Calculated properties

Q: What does PBEsol on HSE06 geometries give for a Si dangling bond (backed by one Ge, one O and one Si) with added O (charge -1; 0.3 Å into the amorphous SiO2 from the Si0.75Ge0.25/SiO2 interface at the channel's upper face; nearest its centre are O at 0.8 Å, Si at 0.8 Å and O at 2.0 Å) in a stack of HfO2/SiO2 on s-Si0.75Ge0.25(001) (pseudomorphic to Si) (remark: atoms' shifts narrowly missed their lab check; one small model of the interface; the alloy is an ordered stand-in)?
A: The defect-induced O 1s core-level binding-energy shift without final-state effects, for an individual atom 3.0 Å from the defect centre is -1.59 eV, the defect-induced O 1s core-level binding-energy shift without final-state effects, for an individual atom 3.2 Å from the defect centre is -0.83 eV, the defect-induced O 1s core-level binding-energy shift without final-state effects, for an individual atom 3.5 Å from the defect centre is -0.38 eV, the defect-induced Si 2p core-level binding energy shift (initial-state approximation, single atom at 3.6 Å from the defect centre, lower-valued of 2 groups there) is -0.75 eV, the initial-state Si 2p core-level shift (CLS) in binding energy due to the defect for a single atom at 3.6 Å from its centre (higher in value of 2 inequivalent sites there) is -0.39 eV and the defect-induced Si 2p core-level binding-energy shift without final-state effects, for an individual atom 3.7 Å from the defect centre is -0.21 eV.

Task: estimate the PBEsol on r²SCAN geometries result for Si on Hf's site (2.0 Å into the orthorhombic Hf0.5Zr0.5O2 from the electrode's outer plane that the polarization points towards; nearest its centre are Si at 0.0 Å, O at 1.7 Å and O at 1.8 Å) in a stack of orthorhombic Hf0.5Zr0.5O2 capacitor with TiN(111) electrodes and an excess of 5.6 oxygen atoms per nm² (remark: atoms' shifts narrowly missed their lab check; one small model of the interface; the oxide has a head-to-head domain wall; includes a wider rearrangement of the stack; atoms move off their sites).
Answer: defect-induced O 1s core-level binding-energy shift without final-state effects, for an individual atom 3.4 Å from the defect centre -0.66 eV, defect-induced Zr 3d core-level binding-energy shift without final-state effects, for an individual atom 3.4 Å from the defect centre 0.18 eV, defect-induced O 1s core-level binding-energy shift without final-state effects, for an individual atom 3.5 Å from the defect centre -0.26 eV and defect-induced Hf 4f core-level binding-energy shift without final-state effects, for an individual atom 3.6 Å from the defect centre -0.20 eV

Q: What does PBEsol on HSE06 geometries give for an O vacancy with added 2 F (charge +2; 0.3 Å into the orthorhombic Hf0.5Zr0.5O2 from the interface; nearest its centre are F at 1.3 Å, Hf at 1.3 Å and O at 1.7 Å) in a stack of amorphous SiO2 with an orthorhombic Hf0.5Zr0.5O2(100) overlayer (remark: atoms' shifts narrowly missed their lab check; one small model of the interface; the alloy is an ordered stand-in; the defect has rebonded away from its first site)?
A: The defect-induced O 1s core-level binding-energy shift without final-state effects, for an individual atom 3.0 Å from the defect centre is 0.74 eV, the defect-induced O 1s core-level binding-energy shift without final-state effects, for an individual atom 3.1 Å from the defect centre is 0.65 eV, the defect-induced Si 2p core-level binding-energy shift without final-state effects, for an individual atom 3.1 Å from the defect centre is 0.45 eV, the defect-induced Zr 3d core-level binding-energy shift without final-state effects, for an individual atom 3.4 Å from the defect centre is 0.50 eV, the defect-induced O 1s core-level binding-energy shift without final-state effects, for an individual atom 3.4 Å from the defect centre is 0.65 eV and the defect-induced O 1s core-level binding-energy shift without final-state effects, for an individual atom 3.7 Å from the defect centre is 0.64 eV.

Q: What does PBEsol on HSE06 geometries give for an N vacancy with added F (charge 0; 0.2 Å into the GaN from the interface at the Ga face (0001) of GaN; nearest its centre are F at 0.0 Å, Ga at 1.9 Å and Ga at 1.9 Å) in a stack of SiO2 on polar-face GaN (remark: atoms' shifts narrowly missed their lab check; one small model of the interface)?
A: The defect-induced O 1s core-level binding energy shift (initial-state approximation, single atom at 3.7 Å from the defect centre, lower-valued of 2 groups there) is -1.14 eV, the initial-state O 1s core-level shift (CLS) in binding energy due to the defect for a single atom at 3.7 Å from its centre (higher in value of 2 inequivalent sites there) is 0.08 eV and the defect-induced N 1s core-level binding-energy shift without final-state effects, for an individual atom 3.9 Å from the defect centre is 0.29 eV.